First-principles data

## monoclinic Gd2HgC2 in C2/c, #15
HSE results
theoretical bandgap energy: 0.00 eV